## calcium tin germanide (Ca₄Sn₃Ge) (space group Pmm2), (111) slab
r2SCAN results
specific surface energy: 0.59 J/m²

## Ca₂Mg₂Hf₃ZrO₁₂(001) surface (space group P4₁)
r2SCAN results
specific surface energy: 1.56 J/m²

## Mg₃Zn₂In₅N₅S₅(100) surface (space group Pmc2₁)
r2SCAN results
specific surface energy: 0.53 J/m²

## Hf6Al2O (space group Fm-3m), (331) surface
r2SCAN results
specific surface energy: 1.94 J/m²

## hafnium platinum aluminum antimonide (Hf₆PtAlSb) (space group P6̄), (101̄1) slab
r2SCAN results
specific surface energy: 1.98 J/m²

## Ho-Co-Ni-Be compound HoCoNi₂Be₂ (space group Cmmm), (111) slab
r2SCAN results
specific surface energy: 2.25 J/m²

## HfRe3CoIr3 (space group P-6m2), (10-10) surface
r2SCAN results
specific surface energy: 2.35 J/m²

## Zr-Ni-Be compound ZrNi₃Be₂ (space group Cmmm), (111) slab, treated as non-magnetic
LDA results
specific surface energy: 2.62 J/m²

## Mg₇Zn₈In₅N₅S₁₅(110) surface (space group Pmc2₁)
r2SCAN results
specific surface energy: 0.62 J/m²

## titanium iridium silicide (TiIr₅Si) (space group P4/mmm), (001) slab
r2SCAN results
specific surface energy: 2.20 J/m²

## lutetium hafnium gallium carbide (Lu₂Hf₄Ga₃C₃) (space group Cmcm), (110) slab
r2SCAN results
specific surface energy: 2.07 J/m²

## tantalum phosphide (Ta₃P) (space group I4̄), (001) slab
r2SCAN results
remark: perhaps lowered by a distortion
specific surface energy: 2.55 J/m²